Computed values

MACE-MPA-0 (machine-learned potential) run on HfN4TiV2 in P2/m, under biaxial strain of +3% in the (001) plane, other dimensions fixed finished: energy relative to the unstrained structure = 26.60 meV/atom, mean in-plane stress σ_∥ (positive = tensile) = 13.62 GPa
PBEsol run on arsenic (As), 2D sheet finished: EA = 3.87 eV
r2SCAN run on CrGe3KO8 in P-1 finished: largest single-site spin moment (m_max) = 2.870 μ_B
HSE06@PBE run on zinc-blende GaAs in F-43m, +4.5% shear strain between [110] and [001] finished: calculated lowest direct band-gap energy E_dir = 1.014 eV; vs experimental value: unstrained GaAs (cubic, F-43m): band gap = 1.4 eV (298 K)